crystal  symmetry  system  functional  remark  result
reaction Mo(CH2CHCH2)Cp(CO)2* → Mo(cyclo[CCHCHCHCH])(CH2CHCH2)(CO)2* + H* on Mo(111)  -  -  RPBE//rev-vdW-DF2  -  forward activation barrier from the adsorbed reactant 0.49 eV; TS energy vs. gas-phase reactant -0.56 eV
the gas-phase abstraction Ir(EtCp)(cod) + CH3 → Ir(cyclo[C(CHCH3)CHCHCHCH])(cod) + CH4  -  cod: 1,5-cyclooctadiene  transition-state theory with Eckart tunneling on PBE0-D3(BJ)//ωB97X-D3(BJ)  not checked against measurements  common logarithm of the high-pressure limiting rate coefficient in cm³ molecule⁻¹ s⁻¹ at 100 °C -16.1; common logarithm of the high-pressure limiting rate coefficient in cm³ molecule⁻¹ s⁻¹ at 200 °C -15.6; common logarithm of the high-pressure limiting rate coefficient in cm³ molecule⁻¹ s⁻¹ at 300 °C -15.2; common logarithm of the high-pressure limiting rate coefficient in cm³ molecule⁻¹ s⁻¹ at 400 °C -14.9
amorphous indium gallium zinc oxide (In:Ga:Zn = 1:3:2 in atomic ratio) with interstitial hydrogen  -  -  DD-PBE0  a learned potential made the glass; not checked against measurements; leaves out levels buried in the valence band; some of its traps are shallow in r2SCAN, and may ionise in a larger cell  standard deviation over sites of the filled Kohn-Sham defect level (charge -1, as a hydroxyl beside two trapped electrons) 0.51 eV
N-doped amorphous In-Zn-O (one N_O, In:Zn = 1:2)  -  charge -1, as a nitride ion, with N bonded to Zn at 1.87 Å, Zn at 1.95 Å, In at 2.13 Å, In at 2.20 Å  r²SCAN  a learned potential made the glass; in a larger cell the conduction band may take its electrons  highest harmonic vibrational frequency of the defect atoms (host fixed) 655 cm^-1; net atomic charge of that N from Bader analysis -1.53 e
Mg and Zr co-doped wurtzite AlN (8.33% and 8.33% of cation sites, respectively)  -  (0001) thin film under -2% biaxial strain, one quasirandom Al₄₀Mg₄Zr₄N₄₈ supercell  PBEsol  the same calculation in r2SCAN+rVV10 missed its lab check  ε_∞ perpendicular to c 4.96; high-frequency dielectric constant parallel to the c axis 5.27
CHCHC/δ-Ni₂Si(100) (Ni-terminated, axes b < a < c)  -  -  r2SCAN+rVV10//rev-vdW-DF2  the same calculation in rev-vdW-DF2 missed its lab check  E_f (vs. CH₄(g), H₂(g)) 3.88 eV
zinc-blende Ge₀.₅Si₀.₅  F4̄3m  Al atom occupying a Si lattice site, ordered structure, -1 charge state, electron-phonon scattering neglected  HSE06 (partly with r2SCAN force constants) + T-matrix and Boltzmann transport  the same calculation in r2SCAN missed its lab check on dopants that give free carriers; the change in the bonds probably reaches beyond the atoms calculated; the real, disordered material conducts heat much less well  lattice contribution to the thermal conductivity at 300 K with 1 × 10¹⁷ defects per cm³ 133 W/m-K; κ_L at 300 K with 1 × 10¹⁸ defects/cm³ 132 W/m-K; lattice thermal conductivity κ_l (300 K, 1e19 defects/cm³) 127 W/m-K; lattice thermal conductivity κ_L (300 K, 1e20 defects/cm³) 99.2 W/m-K; κ_L at 300 K with 1 × 10²¹ defects/cm³ 49.5 W/m-K
aluminum–scandium neutral-atom pair in isolation  -  lowest electronic state found, relative to the separated-atom limit  scalar-relativistic PBE0  not checked against measurements  pair interaction energy at an interatomic distance of 0.15 Å 9675.7 eV; pair interaction energy at an interatomic distance of 0.2 Å 5544.5 eV; pair interaction energy at an interatomic distance of 0.25 Å 3489.4 eV; pair interaction energy at an interatomic distance of 0.3 Å 2378.9 eV; pair interaction energy at an interatomic distance of 0.35 Å 1696.2 eV; pair interaction energy at an interatomic distance of 0.4 Å 1193.8 eV
perovskite SrTiO3 with 3 Ba for Sr in 8 formula units  -  one quasi-random cell, stress-free, space group Cm, pseudocubic axes a ≤ b ≤ c, single domain at 0 K and fixed strain  r2SCAN+rVV10 with PBEsol's Born charges and ε∞  this method missed its lab check; functionals disagree over twofold along one direction; the cell is polar, so this may be a frozen ferroelectric's response; omits the quantum motion that keeps real SrTiO3 non-polar  minimum eigenvalue of the total (electronic + ionic) dielectric tensor 79.5; middle eigenvalue of ε_static 174; static dielectric constant ε_s (largest principal component) 174
gas-phase DEA reaction RhBr(CO) + e⁻ → Rh(CO)⁻ + Br  -  -  ωB97M-V//ωB97X-D3(BJ)  not checked against measurements; unsure, as CCSD(T) disagrees  thermodynamic energy threshold E_thr at 0 K 1.84 eV
lone Ru adatom on two epitaxial Rh monolayers strained to the in-plane lattice of the underlying Ir(111)  -  -  transition-state theory on RPBE with PBEsol's prefactor  not checked against measurements; functionals disagree on its spin; the added element's arrangement is assumed  Γ_hop per path in the easiest direction at 25 °C 1.6e+08 s⁻¹; Γ_hop per path in the easiest direction at 100 °C 1.2e+09 s⁻¹; Γ_hop per path in the easiest direction at 250 °C 1.3e+10 s⁻¹; Γ_hop per path in the easiest direction at 400 °C 4.6e+10 s⁻¹
gas-phase reaction SiMe3Cl + H2O → SiMe2Cl(OH) + CH4  -  -  CCSD(T)//PBE0-D3(BJ)  -  heat of reaction at 298 K (ΔH, negative if exothermic) -104.6 kJ/mol
InP  F4̄3m  under (111)[112̄] shear, all other stress components relaxed  PBEsol  not checked against measurements  engineering shear strain γ at the ideal shear strength 31.5 %
aqueous [Ir(NH3)3(H2O)3]⁴⁺  -  octahedral, doublet  ωB97M-V/SMD//B3LYP-D4 with 12 explicit outer waters  a ligand is largely a radical, so the oxidation state is only formal  total IAO charge on the outer water molecules 1.52 e
I⁻ + CH₂I⁺ ion-pair channel of gas-phase CH₂I₂ under electron impact  -  -  PBE0-D3(BJ)//ωB97X-D3(BJ)  not checked against measurements  thermodynamic energy threshold E_thr at 0 K 7.62 eV
Ru(0001), with a quarter layer of O in hcp hollows (2×2)  -  surface Ru atom (bonded to 9 Ru, and to O and C of the adsorbate; 1.2 Å below the adsorbate-free surface's top heavy atom; one of 2 alike) beside reacted RuCpEt(CO)2 (split into C7H5O2Ru (on Ru) and C2H5 (on Ru)), coverage 0.99 per nm²  RPBE ΔSCF on r2SCAN+rVV10 geometries  its lab check passed, but had no case like this; other products may be lower  Fermi-referenced Ru 3d5/2 XPS binding energy calibrated to a single measured peak 279.80 eV; Ru 3d5/2 binding energy shift relative to the substrate peak -0.19 eV